Simulation summary

Calculations on Ir<sub>3</sub>Pt [Pm-3m] with PBE (remark: doubtful: it includes the strain energy of another functional's geometry) yield an energy of mixing from Pt and Ir in the Fm-3m structure of 95.44 meV/atom.